First-principles data

PuRu3C [Pm-3m] / PBEsol / net magnetization 0.76 μ_B/atom
GaAlPSb [Pmc2_1] / SG4 / heat of formation -0.19 eV atom⁻¹
YbZn2P2 [P-3m1] / LDA (remark: 4f levels left out) / calculated smallest direct gap 0.787 eV
SrCaN4 [C2], at 4 GPa / PBEsol / density of states N(E) averaged over approximately EF ± 0.2 eV 0.405 states/eV per atom
SrZnO2 (strontium zinc oxide) [R-3m], +1% (10-10) biaxial strain / r2SCAN / electron band mass 0.53 m_0
AlGaNb2O8 [Cm], under uniaxial strain of -0.5% in the [001] direction / PBEsol / strain energy Es 0.251 meV/atom / longitudinal stress in uniaxial tension (+) or compression (−) -1.140 GPa
Ti2W10Al3Cu [Fmm2], +3% (001) biaxial strain / EAM (force field) / average volume per atom 17.4 A^3/atom
AuNi2InSb [P3m1] / mBEEF / density of states N(E) averaged over approximately EF ± 0.2 eV 0.390 states/eV per atom